We ran r2SCAN molecular dynamics on the recoil ejection of Br from the surface of initially bare Ge(100), with buckled dimers (p(2×2)), then modified (added Br: 1.6 per nm²) (kick along the outward normal to the Br atom, which has 1 Br-Ge bond to the surface and is outermost, 1.28 nm² cell at 0 K, one trajectory after a recoil of 3.845 eV) and found that its rise of the Br (at 17.36 fs) is 0.51 Å, its rise of the Br (at 38.43 fs) is 1.04 Å, its rise of the Br (at 64.27 fs) is 1.57 Å, its rise of the Br (at 91.04 fs) is 2.00 Å and its rise of the Br (at 133.04 fs) is 2.55 Å.